Calculated properties

According to DFT-LDA, InGa3Al3P7 in No. 160 (remark: doubtful: it includes the strain energy of another functional's geometry) has a formation energy of -0.47 eV per atom.